With ωB97X-D3(BJ), we obtain for the gas-phase ligand exchange BCl3 + SiH3N(CH3)2 → BCl2N(CH3)2 + SiH3Cl an entropy of the singlet transition state relative to the separated reactants at 298 K and 1 bar of -194.6 J/(mol K) and a zero-point energy of the singlet transition state relative to the separated reactants of 10.0 kJ/mol.

With scalar-relativistic MP2, we obtain for an isolated pair of neutral V and Hg atoms (lowest electronic state found, spin-unrestricted) (remark: unlike r2SCAN's) a 2M_S at R = 1.1 Å of 5.